Crystal, Symmetry, Method, Remark, Result, measured
InHf4B2P, "P-6m2, no. 187", r2SCAN, -, mass density 10.39 g/cm3; average nearest-neighbor distance 2.507 Å; a-axis lattice constant 3.453 Å; c 13.64 Å; average first-shell bond length around the Hf site 2.469 Å, -
HfZr2SnC4, P3m1, r2SCAN, -, mass density 6.746 g/cm3; average nearest-neighbor distance 2.186 Å; a-axis lattice constant 3.606 Å; c 11.53 Å; mean Sn-site bond distance (CN = 4) 2.212 Å, -
PdCaCl5, "C2/c, no. 15", r2SCAN, -, mass density 2.997 g/cm3; average nearest-neighbor distance 2.423 Å; a-axis lattice constant 8.943 Å; b 9.309 Å; c 9.230 Å; interaxial angle β in the conventional cell 111.0 °, -
BiTiTe2, "P-6m2, no. 187", r2SCAN, -, mass density 7.136 g/cm3; average nearest-neighbor distance 2.864 Å; a-axis lattice constant 3.762 Å; c 9.721 Å; mean Te-site bond distance (CN = 3) 2.773 Å, -
HfMnBr6, "R-3, no. 148", r2SCAN, -, mass density 5.116 g/cm3; average nearest-neighbor distance 2.626 Å; a-axis lattice constant 6.650 Å; c 18.12 Å; mean Br-site bond distance (CN = 2) 2.654 Å, -
ordered CaS0.25Se0.5Te0.25, "P-4m2, no. 115", r2SCAN, -, mass density 2.982 g/cm3; average nearest-neighbor distance 2.832 Å; a-axis lattice constant 5.149 Å; c 10.04 Å; mean Ca-site bond distance (CN = 4) 2.875 Å, -
rubidium niobate, "P4mm, no. 99", r2SCAN, -, mass density 4.637 g/cm3; average nearest-neighbor distance 2.083 Å; a-axis lattice constant 3.837 Å; c 5.506 Å; mean Rb-site bond distance (CN = 12) 3.213 Å, -
ZnBeSeTe, "R3m, no. 160", PBEsol, -, mass density 5.267 g/cm3; average nearest-neighbor distance 2.324 Å; a-axis lattice constant 3.976 Å; c 19.41 Å; mean Be-site bond distance (CN = 4) 2.378 Å, -
Al4MnTi3Y2C2, "Fmmm, no. 69", r2SCAN, not the ground state, mass density 4.178 g/cm3; average nearest-neighbor distance 2.351 Å; a-axis lattice constant 8.303 Å; b 8.397 Å; c 11.59 Å; mean Ti-site bond distance (CN = 2) 2.102 Å, -
CdPbCaO2I2, "Cm, no. 8", r2SCAN, -, mass density 6.115 g/cm3; average nearest-neighbor distance 2.462 Å; a-axis lattice constant 12.42 Å; b 4.039 Å; c 8.259 Å; interaxial angle β in the conventional cell 122.2 °, -
Mg5Ti3, "Pmmm, no. 47", r2SCAN, -, mass density 2.740 g/cm3; average nearest-neighbor distance 2.918 Å; a-axis lattice constant 4.066 Å; b 4.610 Å; c 8.571 Å; mean Mg-site bond distance (CN = 12) 3.068 Å, -
AlAg3, "Pm-3m, no. 221", r2SCAN, -, mass density 8.743 g/cm3; average nearest-neighbor distance 2.866 Å; a-axis lattice constant 4.053 Å; mean Al-site bond distance (CN = 12) 2.866 Å, "AlAg3 (Mn type (cP20), P4332): density 8.7 g/cm³"
BaIn2, P6/mmm, PBEsol, -, mass density 5.887 g/cm3; average nearest-neighbor distance 3.136 Å; a-axis lattice constant 4.882 Å; c 5.015 Å; mean In-site bond distance (CN = 3) 2.818 Å, -
ZrSc7Sn4, I-42m, r2SCAN, -, mass density 5.129 g/cm3; average nearest-neighbor distance 3.006 Å; a-axis lattice constant 6.029 Å; c 15.69 Å; mean Sn-site bond distance (CN = 9) 3.048 Å, -
BaCaPd, P21/m, r2SCAN, -, mass density 4.172 g/cm3; average nearest-neighbor distance 3.038 Å; a-axis lattice constant 5.943 Å; b 4.548 Å; c 8.468 Å; interaxial angle β in the conventional cell 99.22 °, -
AlAg2Sr2, "Immm, no. 71", PBEsol, -, mass density 5.297 g/cm3; average nearest-neighbor distance 2.954 Å; a-axis lattice constant 4.568 Å; b 5.929 Å; c 9.675 Å; mean Ag-site bond distance (CN = 10) 3.124 Å, -